Calculated properties

Within scalar-relativistic ωB97M-V, the Ir + Tl system (two neutral atoms in free space) (lowest electronic state found, head-on collision, vs. center-of-mass energy) (remark: not checked against measurements; lacks spin-orbit coupling, which matters here) is found to have a minimum interatomic separation R_min in a collision at 1 eV of 2.062 Å, a minimum interatomic separation R_min in a collision at 3 eV of 1.968 Å, a minimum interatomic separation R_min in a collision at 10 eV of 1.795 Å, a minimum interatomic separation R_min in a collision at 30 eV of 1.567 Å and a minimum interatomic separation R_min in a collision at 100 eV of 1.293 Å.

a substrate-free Hf₀.₅Zr₀.₅O₂ film 5 cation layers thick, cut parallel to the (101) plane of the non-polar Pbcn crystal (orientation given in the axes of a 4.9 × 5.7 × 5.2 Å cell, Hf planes alternating with Zr planes, both faces clean) was studied in r2SCAN+rVV10 (remark: not checked against measurements; it may have no barrier to the lower form; only metastable), where its effective coordination number CN_eff for cation plane 1, starting from the termination with the higher vacuum level equals 5.1, its effective coordination number CN_eff for cation plane 2, starting from the termination with the higher vacuum level equals 5.4, its effective coordination number CN_eff for cation plane 3, starting from the termination with the higher vacuum level equals 5.7, its effective coordination number CN_eff for cation plane 4, starting from the termination with the higher vacuum level equals 5.6 and its effective coordination number CN_eff for cation plane 5, starting from the termination with the higher vacuum level equals 4.5.

the gas-phase reaction [La(NCO)3]2 → 2 La(NCO)3 was studied in ωB97M-V//PBE0-D3(BJ) (remark: not checked against measurements; unsure, as CCSD(T) disagrees; the dimer is a loose pair), where its ΔH_298K of dissociation equals 292.1 kJ mol⁻¹, its ΔG_rxn at 298 K and 1 bar equals 219 kJ mol⁻¹, its ΔG_rxn at 500 K and 1 bar equals 173 kJ mol⁻¹ and its ΔG_rxn at 700 K and 1 bar equals 129 kJ mol⁻¹.

The reaction MoCl5 → MoCl4* + Cl* at a full inhibitor layer of 3-hexyne (bound by hexyne + H* → C6H11*; 2.5 per nm²) on amorphous HfO2 with 6.7 OH per nm² (1.19 nm² cell) was studied in HSE06-D3(BJ)//r2SCAN+rVV10 (remark: not checked against measurements; an unconfirmed saddle; includes a rearrangement of the surface; one patch of a glass that a learned potential made), where its transition-state energy referenced to the reactants at infinite separation equals -0.36 eV and its inhibitor-induced shift in transition-state energy (inhibited minus uninhibited surface, each at its best site) equals 2.53 eV.

Within TASK, near-interface Si_C in SiO₂/4H-SiC (polar faces) (3.8 Å deep in 4H-SiC from interface 1, SiO₂ on the (0001) Si face, 4-fold Si-coordinated site) (remark: one site in one model; the same calculation in HSE06 missed its lab check) is found to have a +1/0 trap level above the valence band edge of 4H-SiC of 0.03 eV.

Within CCSD(T)//PBE0-D3(BJ), the gas-phase reaction AsH2(tBu) + H2O → AsH2(OH) + isobutane (remark: not checked against measurements) is found to have a heat of reaction at 298 K (ΔH, negative if exothermic) of 15.4 kJ mol⁻¹.

Within rev-vdW-DF2, PH₃/PtSi(011), Si-terminated, axes b < a < c is found to have a shortest adsorbate-to-substrate P–Si bond distance of 2.29 Å and a phosphorus–hydrogen bond length in the adsorbate of 1.42 Å.

Within LDA, polar orthorhombic (Pca21) HfO₂ with Ti on 6.25% of the cation sites ((111) film, -1% biaxial strain, one Hf₃₀Ti₂O₆₄ SQS) (remark: not checked against measurements) is found to have an a of 5.148 Å, a b of 4.937 Å and a cell length c of 4.963 Å.

Within r2SCAN with semicore states, a Ga atom (bonded to 4 O at 1.83 to 1.91 Å) in amorphous InGaZnO4 (cooled at 270 K/ps) (defect-free, quenched sample 2) (remark: such values missed their lab check; a learned potential made the glass) is found to have a NQCC C_Q for Ga-71 of 14.9 MHz.

Within GGA-PBEsol, the band of the antisymmetric Si-O stretch of O bonded to two Si (one mode per cell) at the reacting site after the step O-H* + SiPh(OMe)3 → O-SiPh(OMe)2* + MeOH on α-cristobalite SiO₂(101) with a single-silanol density of 4.9 nm⁻² (computational cell 1.6 nm² in area) (remark: not checked against measurements; the product may have lower forms; rough, from few k-points) is found to have an infrared band strength per cell, summed over the two in-plane axes of 17 km/mol.

Within RPBE on r2SCAN+rVV10 geometries, a lone Sc atom on free-standing graphene with a triangular tetravacancy (central C and its three neighbours missing) singly H-terminated at its 6 rim sites (remark: not checked against measurements; leaving the opening costs more) is found to have a penetration barrier through the sheet from the landing site of 0.29 eV.

Within ωB97M(2)//PBE0-D3(BJ), the gas-phase reaction Sn(NMe2)(OH)3 → Sn(OH)3 + NMe2 (remark: not checked against measurements) is found to have a bond dissociation energy at 298 K (as an enthalpy) of 256.4 kJ mol⁻¹.